First-principles data

Compound	Space group	Method	Calculated VBM–CBM gap [eV]
monoclinic Au1 Ba1 Bi1 Se3	P21/m, No. 11	HSE06 hybrid DFT	1.4